Computed values

## clean Mo(110) vs. amorphous HfO2 with 6.7 OH/nm², initial uptake of MoO2Cl2 after the inhibitor butanal (100 Pa; a layer with a one-molecule gap in each cell wherever it stays), P_prec = 10 Pa
transition-state theory on r²SCAN+rVV10 (no better than guessing on published processes) results
remark: this method missed its lab check on sticking probabilities; first steps on ideal surfaces, not a film's selectivity; one patch of a glass that a learned potential made; this approach missed its lab check on selectivity; uptake on HfO2 is rough; uptake on Mo(110) is rough
log10[uptake rate on Mo(110) / uptake rate on HfO2] at 250 °C: 0.0
log10[uptake rate on Mo(110) / uptake rate on HfO2] at 400 °C: 0.0
log10[uptake rate on Mo(110) / uptake rate on HfO2] at 550 °C: 0.0